| Compound | Symmetry | System | Theory | Result |
|---|---|---|---|---|
| ZrTiSrBaO$_6$ | Pmmm | - | MACE-MPA-0 (machine-learned potential) | G$_{Hill}$ 89.08 GPa; E$_{VRH}$ 224.8 GPa; highest zone-center phonon frequency of the computed cell 744.1 cm^-1 |
| HfTiO4 | P21212 | neutral Ti vacancy, 24-atom cell | PBEsol | mean radial shift ⟨Δr⟩ of the defect's first neighbours (negative if inward) 0.193 Å; maximum host-atom displacement 0.369 Å |